crystal, space group, system, method, elastic strain energy [meV per atom], uniaxial stress (tension positive) [GPa]
Li2TaNbO6, #148, "uniaxial strain ∥ [1-100]: +2.4%, transverse dimensions constant", DFT (PBE), 4.554, 5.979